{"compound": "pyrochlore calcium pyroantimonate", "system": "300 K", "method": "r²SCAN", "cubic forces at classical thermal displacements percent of harmonic": 14, "four phonon percent of heat carrying phonons scattering": 6, "tunnelling percent of conductivity": 4}
{"compound": "neodymium magnesium titanate (Nd2MgTiO6)", "space_group": "P21/c, #14", "system": "300 K", "method": "r²SCAN", "cubic forces at classical thermal displacements percent of harmonic": 14, "four phonon percent of heat carrying phonons scattering": 6, "tunnelling percent of conductivity": 9}
{"compound": "copper gallium sulfide (CuGaS2)", "space_group": "Pmn21, #31", "system": "300 K", "method": "r²SCAN", "cubic forces at classical thermal displacements percent of harmonic": 21, "four phonon percent of heat carrying phonons scattering": 16, "tunnelling percent of conductivity": 3}
{"compound": "BaCa2As2", "space_group": "P-3m1, #164", "system": "600 K", "method": "r2SCAN+rVV10", "cubic forces at classical thermal displacements percent of harmonic": 26, "four phonon percent of heat carrying phonons scattering": 13, "tunnelling percent of conductivity": 5}
{"compound": "BaMn(PO4)2", "space_group": "C2/m, #12", "system": "300 K", "method": "r2SCAN+U", "cubic forces at classical thermal displacements percent of harmonic": 13, "four phonon percent of heat carrying phonons scattering": 15, "tunnelling percent of conductivity": 8}
{"compound": "CsTbS2", "space_group": "R-3m, #166", "system": "300 K", "method": "r2SCAN+rVV10", "cubic forces at classical thermal displacements percent of harmonic": 21, "four phonon percent of heat carrying phonons scattering": 13, "tunnelling percent of conductivity": 2}
{"compound": "InGaIrO6", "space_group": "P-31c, #163", "system": "600 K", "method": "r²SCAN", "cubic forces at classical thermal displacements percent of harmonic": 20, "four phonon percent of heat carrying phonons scattering": 8, "tunnelling percent of conductivity": 9}
{"compound": "purple plague (AuAl2)", "space_group": "Fm-3m, #225", "system": "600 K", "method": "r²SCAN", "cubic forces at classical thermal displacements percent of harmonic": 28, "four phonon percent of heat carrying phonons scattering": 26, "tunnelling percent of conductivity": 2}